## diamond cubic Si (Fd-3m), Cr on Si's site, charge 0, spin 1, about Td symmetry, nucleus: Si with 4 Si at 2.35 to 2.36 Å, 3.87 Å from the atom with the most spin, mean of 12 alike
PBEsol on HSE06 geometries results
remark: may be spin-contaminated
site spin magnetisation (Voronoi-cell integration): -0.004 electrons